Calculated properties

crystal, method, remark, E_segr vs the solute in its ground-state site in bulk Ir (<0 = bound) [eV]
Si grain boundary diffusion along the Σ9 (221)[1-10] symmetric tilt boundary in fcc Ir, r²SCAN, this method missed its lab check, -0.70